Simulation summary

BaAlGeN$_3$ (Cc) by HSE06 -> theoretical band gap 4.18 eV
Cu$_2$AlBS$_4$ (I$\bar{4}$) by HSE06 -> energy of the cheapest swap of two unlike atoms 0.49 eV
Mg$_3$Ga$_8$Al$_2$Sn$_3$P$_{16}$ (P23) by r²SCAN -> theoretical band gap 1.86 eV
Ti$_2$Mn$_2$GeAs (Pmc2$_1$) by r²SCAN -> energy of formation -0.66 eV per atom
BaAg2SiS4 (I222) by r2SCAN+rVV10 -> density 4.67 g/cm³, energy above competing phases -25 meV/atom, cohesive energy 4.28 eV/atom
Cu$_5$Au$_3$Te (Cmcm) by r²SCAN -> volume 16.3 Å³ per atom
Li$_2$MgGeSe$_4$ (I$\bar{4}$2m), (101) facet by r2SCAN+rVV10 -> surface energy 0.56 J/m²
TlCa15YSi7O32 (Pm), no spin by PBE0 -> energy of formation -3.07 eV per atom
Cs$_3$Pd$_3$In$_4$Ga (P$\bar{6}$m2) by r2SCAN+rVV10 -> bulk modulus 11 GPa
BaSiO$_3$ (Pnma), (011) facet by r²SCAN (remark: may be polar) -> surface energy 1.47 J/m²
Zr$_2$ON$_2$ (Pnma) by PBEsol -> net moment 0.00 μB per atom
BaNb$_3$O$_6$ (Immm), (001) facet by r²SCAN -> surface energy 0.34 J/m²
YBiMg$_2$O$_6$ (R3) by r²SCAN -> volume 12.2 Å³ per atom
ScCuSb (P$\bar{6}$m2), (0001) facet by r²SCAN -> work function 2.26 eV
CuGe$_2$P$_3$ (Cc) by r²SCAN -> density 4.37 g/cm³, energy above competing phases -37 meV/atom, cohesive energy 3.78 eV/atom [measured: CuGe2P3 (phase not stated): density = 4.318 g/cm³]
Mg$_4$NiMn$_2$FeO$_8$ (I4/mmm) by r2SCAN+U -> largest atomic moment 4.15 μB, magnetisation 0.15 T